Calculated properties

crystal	space group	theory	single-crystal elastic constant C33 [GPa]	single-crystal elastic constant C44 [GPa]	single-crystal elastic constant C66 [GPa]	lab value
cattierite (cobalt disulfide)	-	r²SCAN+D3	204	80.9	80.9	-
α-cesium chloride	Pm-3m	r²SCANh	37.4	9.1	9.1	C44 8.07 GPa (cubic, single crystal, 298 K)
andradite (Ca3Fe2Si3O12)	-	B3LYP	268	80.1	80.1	C44 85 GPa (andradite, garnet, single crystal, 298 K, 96 mol% andradite)
GdFeO3-type YTiO3	-	BLYP	280	65.1	86.8	-
ZrGeO4	I41/a	HSE06	322	79.7	110	-
LiCrGe2O6	P21/c	PBE+U	155	55.7	64.2	-
GdFeO3	Pnma	B3LYP	296	88.4	112	-
PrFe4P12	Im-3	HSE06+D3	393	137	137	-